Simulation summary

compound, case, functional, remark, thermodynamic threshold energy at 0 K [eV]
gas-phase dissociative ionization e⁻ + InH3(py) → InH3⁺ (as loosely held pieces) + pyridine + 2 e⁻, py: pyridine, ωB97M-V//ωB97X-D3(BJ), not checked against measurements, 10.46
gas-phase dissociative ionization e⁻ + SnH3Ph → SnH3 + Ph⁺ + 2 e⁻, -, r2SCAN-D4//ωB97X-D3(BJ), not checked against measurements, 11.24
the gas-phase dissociative electron attachment e⁻ + CF2=CH → C2HF⁻ + F, "parent molecule: 2,2-difluorovinyl radical", ωB97M-V//ωB97X-D3(BJ), not checked against measurements, 3.00
the gas-phase dissociative electron attachment e⁻ + HfF2(NMe2)2 → HfF2(NMe2) + NMe2⁻, -, ωB97M-V//ωB97X-D3(BJ), not checked against measurements, 3.58
the gas-phase dissociative electron attachment e⁻ + NCO → CN⁻ + O, parent molecule: the neutral radical of the isocyanato ligand, ωB97M-V//ωB97X-D3(BJ), not checked against measurements, 1.98
ion-pair production in the gas phase (e + WF5(OH) → WF4(OH)⁺ + F⁻ + e), -, r2SCAN-D4//ωB97X-D3(BJ), not checked against measurements, 10.07
"dissociative (e,2e) reaction of gas-phase MoO(OH) leading to neutral Mo(OH) and the O⁺ ion", -, CCSD(T)//ωB97X-D3(BJ), not checked against measurements; a large triples correction, 20.28
gas-phase dissociative electron attachment e⁻ + Si(OH)2(OEt)2 → Si(OH)2(OEt) + OEt⁻, -, B2GP-PLYP-D3(BJ)//ωB97X-D3(BJ), not checked against measurements, 3.68
dissociative attachment process e + WF3 → F⁻ + WF2 in the gas phase, -, PBE0-D3(BJ)//ωB97X-D3(BJ), not checked against measurements; a ground state's spin is unsure, 2.20
gas-phase dissociative electron attachment e⁻ + ZrF4(py) → ZrF3(py)⁻ (rearranged) + F, py: pyridine, PBE0-D3(BJ)//ωB97X-D3(BJ), not checked against measurements, 4.76
gas-phase dissociative electron attachment e⁻ + Si(O)HMe → Si(O)Me⁻ + H, -, ωB97M-V//ωB97X-D3(BJ), not checked against measurements, 1.66
gas-phase dissociative ionization e⁻ + LaCl2(OMe) → LaCl(OMe)⁺ + Cl + 2 e⁻, -, CCSD(T)//ωB97X-D3(BJ), not checked against measurements, 10.57
gas-phase dissociative electron attachment e⁻ + MoF5(SMe) → MoF5 + SMe⁻, -, r2SCAN-D4//ωB97X-D3(BJ), not checked against measurements, 0.04
dissociative attachment process e + MoH4 → H⁻ + MoH3 in the gas phase, -, CCSD(T)//ωB97X-D3(BJ), not checked against measurements, 1.73
gas-phase dissociative electron attachment e⁻ + HfCp → Hf + Cp⁻, -, PBE0-D3(BJ)//ωB97X-D3(BJ), not checked against measurements; an atom's spin-orbit lowering may be too small, 2.54
gas-phase dissociative electron attachment e⁻ + Si(OMe)4 → Si(OMe)3 + OCH3⁻, -, B2GP-PLYP-D3(BJ)//ωB97X-D3(BJ), not checked against measurements, 3.81
capture of a free electron by vapor-phase SiH(SH) with dissociation to SiH⁻ + SH, -, PBE0-D3(BJ)//ωB97X-D3(BJ), not checked against measurements, 2.46
the gas-phase dissociative electron attachment e⁻ + BF3(NH3) → BF2(NH3)⁻ (as loosely held pieces) + F, -, r2SCAN-D4//ωB97X-D3(BJ), not checked against measurements, 6.81
the gas-phase dissociative electron attachment e⁻ + NiI2 → NiI⁻ + I, -, ωB97M-V//ωB97X-D3(BJ), not checked against measurements; a ground state's spin is unsure, 0.87
gas-phase ion-pair formation e⁻ + MoCp2(NH2) → MoCp2⁺ + NH2⁻ + e⁻, -, ωB97M-V//ωB97X-D3(BJ), not checked against measurements, 7.52
gas-phase negative ion formation via e⁻ + WF2Cl3 → WF2Cl2⁻ + Cl, -, r2SCAN-D4//ωB97X-D3(BJ), not checked against measurements, 1.27
gas-phase dissociative electron attachment e⁻ + InMe3(NMe3) → InMe2(NMe3)⁻ + CH3, -, B2GP-PLYP-D3(BJ)//ωB97X-D3(BJ), not checked against measurements, 1.99
gas-phase dissociative ionization e⁻ + ZrF2(NMe2) → ZrF(NMe2)⁺ + F + 2 e⁻, -, CCSD(T)//ωB97X-D3(BJ), not checked against measurements, 13.13
gas-phase dissociative ionization e⁻ + CF3COMe → CF3C(O)CH2 + H⁺ + 2 e⁻, "parent molecule: 1,1,1-trifluoroacetone", ωB97M-V//ωB97X-D3(BJ), -, 17.51